Task: estimate the r2SCAN+rVV10 with HSE06 band edges result for Ba$_3$As$_{14}$(011) (P2$_1$/c)/CdSe(10$\bar{1}$0) (P6$_3$mc).
Answer: valence band offset E$_v$(Ba$_3$As$_{14}$) − E$_v$(CdSe) 0.90 eV and conduction band offset E$_c$(Ba$_3$As$_{14}$) − E$_c$(CdSe) 1.20 eV

Task: estimate the r2SCAN+rVV10 result for MgGeP$_2$(001) (I$\bar{4}$2d)/AlAs(100) (F$\bar{4}$3m), lattice match 2 (remark: not checked against measurements).
Answer: valence band offset E$_v$(MgGeP$_2$) − E$_v$(AlAs) -0.11 eV and conduction band offset E$_c$(MgGeP$_2$) − E$_c$(AlAs) -0.10 eV

Q: What does r2SCAN+rVV10 with dielectric-dependent hybrid r2SCAN band edges give for ZnSnP$_2$(110) (I$\bar{4}$2d)/Ga$_2$AsP(100) (P$\bar{4}$m2) [zincblende (110)] (remark: not checked against measurements)?
A: The valence band offset E$_v$(ZnSnP$_2$) − E$_v$(Ga$_2$AsP) is -0.12 eV and the conduction band offset E$_c$(ZnSnP$_2$) − E$_c$(Ga$_2$AsP) is -0.18 eV.

Task: estimate the r2SCAN+rVV10 with HSE06 band edges result for PtS$_2$(0001) (P$\bar{3}$m1)/La$_2$O$_3$(0001) (P$\bar{3}$m1).
Answer: valence band offset E$_v$(PtS$_2$) − E$_v$(La$_2$O$_3$) 0.62 eV and conduction band offset E$_c$(PtS$_2$) − E$_c$(La$_2$O$_3$) -3.45 eV

Task: estimate the r2SCAN+rVV10 with HSE06 band edges result for I4/mmm Ba2ZnN2(110) on P3m1 CuScS2(11-20).
Answer: valence band offset E$_v$(Ba$_2$ZnN$_2$) − E$_v$(CuScS$_2$) 0.06 eV and conduction band offset E$_c$(Ba$_2$ZnN$_2$) − E$_c$(CuScS$_2$) -0.60 eV

Q: What does DFT-HSE06 give for AlGaAs$_2$(100) (P$\bar{4}$m2) [zincblende (110)]/GaAs(110) (F$\bar{4}$3m) (remark: not checked against measurements)?
A: The valence band offset E$_v$(AlGaAs$_2$) − E$_v$(GaAs) is -0.24 eV and the conduction band offset E$_c$(AlGaAs$_2$) − E$_c$(GaAs) is 0.18 eV.
Experimentally, the interface of GaAs with Ga0.5Al0.5As has a valence band offset of 210 meV (in size, deduced from two-dimensional hole gas at modulation-doped heterojunction).

Task: estimate the r2SCAN+rVV10 with HSE06 band edges result for BN(110) (F$\bar{4}$3m)/Cu$_2$O(110) (Pn$\bar{3}$m).
Answer: valence band offset E$_v$(BN) − E$_v$(Cu$_2$O) -1.54 eV and conduction band offset E$_c$(BN) − E$_c$(Cu$_2$O) 2.30 eV

Q: What does r2SCAN+rVV10 with HSE06 band edges give for InGaP$_2$(100) (P$\bar{4}$m2) [zincblende (110)]/Tb$_2$O$_2$Te(103) (I4/mmm) (remark: 4f levels left out)?
A: The valence band offset E$_v$(InGaP$_2$) − E$_v$(Tb$_2$O$_2$Te) is 0.17 eV and the conduction band offset E$_c$(InGaP$_2$) − E$_c$(Tb$_2$O$_2$Te) is 0.19 eV.

Q: What does r2SCAN+rVV10 with HSE06 band edges give for I-42m Cu2WS4(001) on Pa-3 RuS2(100)?
A: The valence band offset E$_v$(Cu$_2$WS$_4$) − E$_v$(RuS$_2$) is -0.24 eV and the conduction band offset E$_c$(Cu$_2$WS$_4$) − E$_c$(RuS$_2$) is 0.31 eV.

Task: estimate the r2SCAN+rVV10 with HSE06 band edges result for Ag$_2$SiS$_3$(001) (P2$_1$/c)/CdTe(100) (F$\bar{4}$3m).
Answer: valence band offset E$_v$(Ag$_2$SiS$_3$) − E$_v$(CdTe) -0.99 eV and conduction band offset E$_c$(Ag$_2$SiS$_3$) − E$_c$(CdTe) 0.22 eV

Task: estimate the r2SCAN+rVV10 with HSE06 band edges result for SrO$_2$(001) (I4/mmm)/CuCl(100) (F$\bar{4}$3m).
Answer: valence band offset E$_v$(SrO$_2$) − E$_v$(CuCl) -0.55 eV and conduction band offset E$_c$(SrO$_2$) − E$_c$(CuCl) 1.79 eV

Q: What does DFT-HSE06 give for CuGaS$_2$(110) (I$\bar{4}$2d)/ZnGeP$_2$(110) (I$\bar{4}$2d) (remark: not checked against measurements)?
A: The valence band offset E$_v$(CuGaS$_2$) − E$_v$(ZnGeP$_2$) is -0.27 eV and the conduction band offset E$_c$(CuGaS$_2$) − E$_c$(ZnGeP$_2$) is 0.05 eV.

Task: estimate the r2SCAN+rVV10 with HSE06 band edges result for P2/c YTaO4(001) on Pnma CaTiO3(010).
Answer: valence band offset E$_v$(YTaO$_4$) − E$_v$(CaTiO$_3$) -0.10 eV and conduction band offset E$_c$(YTaO$_4$) − E$_c$(CaTiO$_3$) 1.61 eV

Q: What does r2SCAN+rVV10 with HSE06 band edges give for Nb$_2$O$_5$(100) (C2/c)/LaAlO$_3$(110) (Pm$\bar{3}$m)?
A: The valence band offset E$_v$(Nb$_2$O$_5$) − E$_v$(LaAlO$_3$) is -0.25 eV and the conduction band offset E$_c$(Nb$_2$O$_5$) − E$_c$(LaAlO$_3$) is -1.01 eV.

Q: What does r2SCAN+rVV10 with HSE06 band edges give for Si$_2$CN$_4$(100) (Aea2)/Cu$_2$ZnSiTe$_4$(110) (I$\bar{4}$2m)?
A: The valence band offset E$_v$(Si$_2$CN$_4$) − E$_v$(Cu$_2$ZnSiTe$_4$) is -2.18 eV and the conduction band offset E$_c$(Si$_2$CN$_4$) − E$_c$(Cu$_2$ZnSiTe$_4$) is 2.71 eV.

Q: What does r2SCAN+rVV10 with HSE06 band edges give for V$_2$MoO$_8$(010) (Cmm2)/KrF$_2$(101) (I4/mmm)?
A: The valence band offset E$_v$(V$_2$MoO$_8$) − E$_v$(KrF$_2$) is 1.20 eV and the conduction band offset E$_c$(V$_2$MoO$_8$) − E$_c$(KrF$_2$) is -1.49 eV.